DFT results

vdW-DF2 run on FeGa [R-3m] (remark: doubtful: it includes the strain energy of another functional's geometry) finished: enthalpy of formation = 0.06 eV per atom